DFT results

| compound | space group | case | method | result |
|---|---|---|---|---|
| InBe4Au3 | #146 | - | SCAN | DOS near EF (about ±0.2 eV) 0.214 states/eV per atom |
| ordered Ga0.75Al0.25N | #156 | uniaxial strain ∥ [0001]: +0.8% | PBEsol+D3 | average electron effective mass 0.20 m0 |